HSE06 run on tetragonal BaTiO3 (space group P4mm), Ge on Ti's site (remark: the perfect host is probably unstable at 0 K) finished: FWHM at 300 K of the luminescence from electron capture by a centre of charge +1 = 0.74 eV
DD-RSH-CAM run on ordered In0.5Al0.5P (space group P-4m2), nickel interstitial (remark: a lower state may be missing; this method missed its lab check on levels) finished: FWHM at 300 K of the luminescence from electron capture by a centre of charge +2 = 0.25 eV
HSE06 run on ordered In0.25Al0.75As (space group P-43m), iron substituting for indium, ordered alloy (remark: this method missed its lab check on levels) finished: FWHM at 300 K of the luminescence from electron capture by a centre of charge 0 = 0.21 eV
DD-RSH-CAM run on ordered Mg0.125Zn0.875Se (space group F-43m), rhodium substituting for magnesium, ordered alloy finished: luminescence band width at 300 K for capture of a hole by the defect with charge -1 = 0.31 eV
DD-RSH-CAM run on magnesium aluminum oxide spinel (space group Fd-3m), zirconium substituting for aluminum (remark: this method missed its lab check on levels) finished: luminescence band width at 300 K for capture of a hole by the defect with charge 0 = 0.80 eV
DD-RSH-CAM run on CuAu-ordered Ga0.5Al0.5As (space group P-4m2), vanadium substituting for aluminum, ordered alloy (remark: this method missed its lab check on levels) finished: luminescence band width at 300 K for capture of a hole by the defect with charge -1 = 0.27 eV
DD-RSH-CAM run on c-boron phosphide, cadmium substituting for boron (remark: not converged with the cell's size; this method missed its lab check on levels) finished: FWHM at 300 K of the luminescence from electron capture by a centre of charge 0 = 0.27 eV
HSE06 run on ordered Ga0.25Al0.75P (space group P-43m), silver substituting for aluminum, ordered alloy finished: FWHM at 300 K of the luminescence from electron capture by a centre of charge -1 = 0.24 eV